Calculated properties

We ran DFT (PBE) on CdN₂V [R-3m] (in the unit cell of MnVN₂) and found that its magnetization M is 0.25 Bohr magnetons per atom.